{"compound": "formation of AlBr2* and CH3CH(CH2)CH3* from Al(CH3CH(CH2)CH3)Br2* on the Al3Ta(110) surface terminated by aluminum", "method": "r2SCAN+rVV10//rev-vdW-DF2", "remark": "this method puts whole depositions too far uphill", "reaction energy E_rxn, non-interacting separate adsorbates [eV]": 0.62}
{"compound": "gas-phase dissociation ZnMe(dmae)⁺ (rearranged) → ZnMe⁺ + dmae", "system": "dmae: 2-dimethylaminoethoxo", "method": "ωB97M-V//ωB97X-D3(BJ)", "remark": "not checked against measurements", "0 K dissociation energy [eV]": 3.78}
{"compound": "gas-phase dissociation BCl3(AsH3)⁺ (in loosely held pieces) → BCl2(AsH3) + Cl⁺", "method": "ωB97M-V//ωB97X-D3(BJ)", "remark": "not checked against measurements; DFT may falsely share the charge between the ion's pieces", "0 K dissociation energy [eV]": 8.59}
{"compound": "Si(NiPr2) + H⁺ dissociation channel of isolated SiH(NiPr2)⁺", "method": "ωB97M-V//ωB97X-D3(BJ)", "remark": "not checked against measurements", "0 K dissociation energy [eV]": 8.98}